interstitial O at the asymmetric 33.6° grain boundary (-2 -13 5)/(-3 -3 2) (Σ33) in bcc Mo, site ranked 3 of 90 from the most stable by a learned potential, 0.72 solute atoms per nm²; RPBE (remark: not checked against measurements); segregation energy from its most stable site in bulk Mo (negative if bound): -2.10 eV